Computed values

| formula | space group | case | measured | theory | remark | result |
|---|---|---|---|---|---|---|
| W2CoGa | Fm-3m | on the lattice of Fe2CoGa | - | PBE | - | mean distance to the nearest neighbour 2.496 Å; mean distance from the W site to its 8 nearest neighbours 2.496 Å |
| LiBeAs | P4/nmm | +2.25% biaxial strain parallel to (110), zero out-of-plane strain | - | SevenNet-0 (machine-learned potential) | - | lowest optical phonon at the zone centre (negative if imaginary) 80.32 cm⁻¹ |
| Sn3GeSSe7 | - | atomically thin sheet, strained -1% along both in-plane axes | - | PBE+D3(BJ) | - | hole mass (harmonic mean over directions) 0.335 m_e |
| Ga3PAs2 | P63mc | (10-10) biaxial strain, ε = +1.6% | - | GFN1-xTB (tight binding) | - | volume 24.0 Å³/atom |
| TiRuO4 | P21/c | - | - | MACE-MPA-0 (machine-learned potential) | - | lowest optical phonon at the zone centre (negative if imaginary) -109.3 cm⁻¹ |
| VSnS3Se | P3m1 | - | - | PBE+D3(BJ) | - | lattice constant a 3.516 Å; lattice constant c 11.51 Å; density 4.645 g/cm³; mean distance to the nearest neighbour 2.500 Å |
| Sb | Pm-3m | - | - | LAK | - | mean Fermi velocity 16.04 10⁵ m/s |
| Ge2SSe | - | atomically thin sheet, εxx = +4%, other strain components zero, x ∥ shortest lattice vector | - | LDA | - | energy relative to the unstrained cell 10.60 meV/atom; uniaxial stress, positive in tension 2.112 N/m |
| Al2CS | P3m1 | - | - | PBEsol+D3 | without LO-TO splitting | highest zone-center phonon frequency 736 cm-1 |
| SrHfRu4Si4 | C2/m | -0.8% biaxial strain in the (010) plane | - | PET-MAD-S 1.6 (machine-learned potential) | - | volume 16.1 Å³/atom |
| Na2HCl | R-3m | - | - | PBEsol | - | lowest optical phonon at the zone centre (negative if imaginary) 127.6 cm⁻¹; mean electronic relative permittivity 2.859 |
| BaSrYTaO6 | F-43m | - | - | SevenNet-l3i5 (machine-learned potential) | - | volume 15.3 Å³/atom |
| Ta2NbWC3 | R3m | pressure: 10 GPa | - | MACE-MPA-0 (machine-learned potential) | - | volume 11.7 Å³/atom |
| Mn3CoGe4 | R3 | pressure: 4 GPa | - | PBEsol | - | density of states within about 0.2 eV of the Fermi level 0.654 states/eV per atom; spin polarisation near the Fermi level -49.88 %; largest spin moment on one atom 1.940 μB |
| In3NPAs | Imm2 | - | - | PBEsol+D3(BJ) | without LO-TO splitting | highest zone-center phonon frequency 416 cm-1 |
| CdGeS2 | I4/mcm | (001) biaxial strain, ε = +2.4% | - | PBE | doubtful: it includes the strain energy of another functional's geometry | energy relative to the unstrained cell -8.337 meV/atom |
| NaS | Pm-3m | at 6 GPa | NaS (α, Na2O2 type, P-62m) at ambient pressure: density 2.01 g/cm³ | r2SCAN | - | density 2.699 g/cm³; mean distance to the nearest neighbour 2.802 Å; shortest distance from Na to another atom 2.802 Å |
| SnVSe4 | Pc | - | - | PBE | - | net magnetic moment 0.17 μB/atom |
| PtNi3 | P2/m | pressure: 12 GPa | - | revTPSS | - | calculated band gap 0.00 eV |
| Ga2AlP3 | I-4m2 | +1% strain applied along the [100] axis | - | GFN1-xTB (tight binding) | - | energy relative to the unstrained cell 0.677 meV/atom; uniaxial stress, positive in tension 0.984 GPa |
| Pb2BiTaO6 | Fm-3m | - | - | LDA | - | volume 14.9 Å³/atom |
| SnSi5Ge6 | Pmm2 | - | - | PET-OMat-S (machine-learned potential) | - | formation energy 0.05 eV/atom |
| Fe2PtNi | P2/m | +1.5% biaxial strain in the (001) plane, other dimensions held | - | PBE | - | density of states within about 0.2 eV of the Fermi level 0.954 states/eV per atom; mean Fermi velocity 2.958 10⁵ m/s; spin polarisation near the Fermi level -63.29 %; largest spin moment on one atom 2.847 μB; mean in-plane stress, positive in tension 6.187 GPa |
| LiPbSn | P63/mmc | - | - | MACE-MPA-0 (machine-learned potential) | without LO-TO splitting | highest zone-center phonon frequency 191 cm-1 |